{"compound": "Sr2Pt3Sn", "space_group": "R-3m", "system": "K substituting for Sr, 1 in 8", "method": "MACE-MPA-0 (machine-learned potential)", "substitution energy [eV]": 1.19}